| crystal | symmetry | theory | remark | result |
|---|---|---|---|---|
| tetragonal LaNbGa | P4/nmm, no. 129 | r2SCAN meta-GGA | - | interband ε2 (3 eV) 17; interband ε2 (5 eV) 6.2 |
| Mg2NbIr5B2 | P4/mbm | r2SCAN meta-GGA | - | states at Fermi level with spin-orbit coupling 0.29 per eV per atom; cohesive energy with spin-orbit coupling 5.94 eV/atom |
| tetragonal Y2NiIr3P4 | P-4m2, no. 115 | r2SCAN meta-GGA | - | elastic constant (C11) 241 GPa; elastic constant (C12) 150 GPa; elastic constant (C13) 149 GPa; elastic constant (C33) 292 GPa; elastic constant (C44) 69.1 GPa; elastic constant (C66) 30.6 GPa |
| SrAu6Ga4 | P-6m2 | r2SCAN meta-GGA | - | formation energy -0.4 eV per atom |
| tetragonal Mg3Ag2Al | P4/mmm, no. 123 | r2SCAN meta-GGA | metallic, and in good metals electrons carry most of the heat | bulk over shear modulus 2.76; longitudinal sound speed 4.50 km/s; transverse sound speed 2.22 km/s; mean sound speed 2.50 km/s; Debye temperature 282 K; minimum lattice thermal conductivity 0.72 W/(m K) |
| tetragonal Cu5ZnSb | P4/mmm, no. 123 | r2SCAN meta-GGA | - | states at Fermi level with spin-orbit coupling 0.34 per eV per atom |
| Pt3Cd | Cmmm | r2SCAN meta-GGA | - | width of hyperbolic range 0.00 eV; mean interband ε2 from 800 to 2500 nm 40 |
| trigonal SrCd2Sb2 | P-3m1, no. 164 | r2SCAN+rVV10 | - | mean Bader basin volume (Sr) 20.7 Å³; mean Bader basin volume (Cd) 24.3 Å³; mean Bader basin volume (Sb) 40.9 Å³ |
| monoclinic BiFeO3 | Pm, no. 6 | r2SCAN+U | - | field gradient Vzz (Bi) -37.5 ×10²¹ V/m²; field gradient's asymmetry (Bi) 0.41; quadrupole coupling size (Bi) 383 MHz; highest NQR line (Bi) 63.0 MHz; field gradient Vzz (Fe) -3.00 ×10²¹ V/m²; field gradient's asymmetry (Fe) 0.46 |
| trigonal YPt2O6 | P-31m, no. 162 | r2SCAN meta-GGA | - | permittivity at 633 nm (ε1) 5.3; permittivity at 633 nm (ε2) 0.44 |
| triclinic SrSe4Br6 | P-1, no. 2 | r2SCAN+rVV10 | - | electron effective mass 1.20 electron masses |
| tetragonal SrMgInGe2 | I-4m2, no. 119 | r2SCAN meta-GGA | - | mean Bader basin volume (Sr) 20.6 Å³; mean Bader basin volume (Mg) 7.1 Å³; mean Bader basin volume (In) 28.2 Å³; mean Bader basin volume (Ge) 32.6 Å³ |
| monoclinic Cs2Se2O5 | Cm, no. 8 | r2SCAN+rVV10 | - | computed least direct gap 4.12 eV |
| TaNbNiP | P21/m | r2SCAN meta-GGA | - | plasma frequency 3.47 eV; rms Fermi velocity 3.70 ×10⁵ m/s; resistivity times mean free path 16.0 ×10⁻¹⁶ Ω m²; lowest plasma frequency 2.75 eV; highest plasma frequency 4.08 eV; resistivity times mean free path along best axis 11.5 ×10⁻¹⁶ Ω m² |
| Ca4Si2O7F2 | P21/c | r2SCAN meta-GGA | - | gap slope with pressure 49.1 meV/GPa; computed gap slope with log volume -4.60 eV; computed least direct gap slope with log volume -5.14 eV; hydrostatic bulk modulus 93.6 GPa |
| monoclinic Mo2Cr3C2 | C2/m, no. 12 | r2SCAN meta-GGA | - | states at the Fermi level 0.60 per eV per atom |
| Bi5Sb3 | Cm | r2SCAN+rVV10 | - | states at Fermi level with spin-orbit coupling 0.04 per eV per atom |
| orthorhombic NbIr6Al5 | Immm, no. 71 | r2SCAN meta-GGA | - | mean Bader charge (Nb) 1.60 e; mean Bader charge (Ir) -2.11 e; mean Bader charge (Al) 2.21 e |
| rhombohedral IrTe6Br3 | R-3c, no. 167 | r2SCAN shifted to the HSE06 gap+SOC | - | refractive index at 589 nm (across c) 4.27; refractive index at 589 nm (along c) 4.95 |
| monoclinic Mg2PSe | Cm, no. 8 | r2SCAN meta-GGA | - | nearest neighbours (P–P) 2.30 Å; nearest neighbours (Mg–P) 2.46 Å; nearest neighbours (Mg–Se) 2.59 Å |
| monoclinic C10H6N2S3 | P21, no. 4 | r2SCAN+rVV10 shifted to the HSE06 gap | - | onset of direct absorption at 1 per μm 3.13 eV; computed onset above band gap 0.51 eV; onset of direct absorption at 10 per μm 3.13 eV; direct absorption at 589 nm 0.00 per μm; efficiency of an ideal solar cell 0.5 μm thick by direct absorption 2.6 % |
| cubic FeRuIrGa | F-43m, no. 216 | r2SCAN meta-GGA | - | sizes of spin moments (with spin-orbit coupling, Fe) 3.30 μB; sizes of spin moments (with spin-orbit coupling, Ru) 0.57 μB; sizes of spin moments (with spin-orbit coupling, Ir) 0.38 μB; net spin moment (with spin-orbit coupling) 4.18 μB per formula unit |
| rhombohedral La6RuRh2Ir | R3, no. 146 | r2SCAN meta-GGA | - | volume 29 Å³ per atom |
| orthorhombic LaAu2Zn | Pnma, no. 62 | r2SCAN meta-GGA | - | colour CIELAB (L*) 81; colour CIELAB (a*) -2; colour CIELAB (b*) 6; colour CIELAB (C*) 6 |